Calculated properties

1. Co2AsTe2 (space group P63/mmc): r²SCAN+rVV10 N(EF) with SOC 0.47 per eV per atom
2. MgHfIr2 (space group P4/mmm, No. 123): r2SCAN N(EF) with SOC 0.20 per eV per atom, spin-orbit-corrected cohesive energy E_coh 5.99 eV atom⁻¹
3. Y2GeSb (space group Cmcm, No. 63): r²SCAN+rVV10 N(EF) with SOC 0.33 per eV per atom
4. Sc6HfZr3 (space group P21/m): r2SCAN N(EF) with SOC 1.14 per eV per atom, spin-orbit-corrected cohesive energy E_coh 4.64 eV atom⁻¹
5. Y3Rh9Sn3P2 (space group P-62m): r2SCAN N(EF) with SOC 0.40 per eV per atom
6. D023 hafnium trialuminide: r2SCAN N(EF) with SOC 0.27 per eV per atom, spin-orbit-corrected cohesive energy E_coh 4.64 eV atom⁻¹
7. SrNiSn2 (space group Cmcm): r2SCAN N(EF) with SOC 0.49 per eV per atom
8. Pd3In2Bi2 (space group R-3m, No. 166): r²SCAN+rVV10 N(EF) with SOC 0.38 per eV per atom
9. NaSr2WO6 (space group P21/c): r2SCAN N(EF) with SOC 0.16 per eV per atom
10. Ti3Ir5 (space group Cmmm, No. 65): r2SCAN N(EF) with SOC 0.47 per eV per atom, spin-orbit-corrected cohesive energy E_coh 6.62 eV atom⁻¹
11. CoPtB (space group Fdd2): r2SCAN N(EF) with SOC 0.49 per eV per atom, spin-orbit-corrected cohesive energy E_coh 5.45 eV atom⁻¹
12. CaAu2Zn4 (space group P42/mnm, No. 136): r2SCAN N(EF) with SOC 0.30 per eV per atom